r²SCAN gives VAlZnO₅ (space group Pnnm, #58) an electron self-trapping energy of 0.71 eV, a self-trapped electron level depth of 1.57 eV and a self-trapping energy EST of an electron polaron on a metal or metalloid atom of 0.71 eV.